formula, symmetry, case, functional, remark, result
AsSiZr₂, Pmn2₁, -, PBE+rVV10L, -, N(E) within ~0.2 eV of E_F 0.457 states/eV per atom
InN₄Ti₃, Pm3̄m, -, LDA, -, N(E) within ~0.2 eV of E_F 0.486 states/eV per atom
MnCoFe6, R-3m, -, PBEsol, -, N(E) within ~0.2 eV of E_F 0.970 states/eV per atom; spin polarization around the Fermi energy 31.58 %; maximum spin magnetic moment on a single atom 2.328 Bohr magnetons
Al₈RbY, C2/m, -, optB88-vdW, doubtful, N(E) within ~0.2 eV of E_F 0.255 states/eV per atom
CNbTa, P2/m, -, SCAN, -, N(E) within ~0.2 eV of E_F 0.251 states/eV per atom
CuH₂NaO₂, C2, -, WC, doubtful, N(E) within ~0.2 eV of E_F 0.074 states/eV per atom
AgAl₅, C2/m, -, RPBE, -, N(E) within ~0.2 eV of E_F 0.342 states/eV per atom
IrO₂, -, 2D slab, PBEsol, -, N(E) within ~0.2 eV of E_F 0.839 states/eV per atom
NaAlSi, P4/nmm, +1.5% uniaxial strain along [001], vdW-DF-cx, -, N(E) within ~0.2 eV of E_F 0.137 states/eV per atom; E_strain 0.871 meV atom⁻¹; uniaxial stress (tension positive) 0.866 GPa
HgLi₂Pb, P6₃/mmc, at the lattice parameters of Li₂MgPb, WC, doubtful, N(E) within ~0.2 eV of E_F 0.104 states/eV per atom
Ca₂PbSn₅, Pmmm, "[100], [001] shear strain component = +4.5%", PBEsol, -, N(E) within ~0.2 eV of E_F 0.373 states/eV per atom; shearing stress (τ) 1.399 GPa
HfSTe, -, 2D slab, PBE, doubtful, N(E) within ~0.2 eV of E_F 0.177 states/eV per atom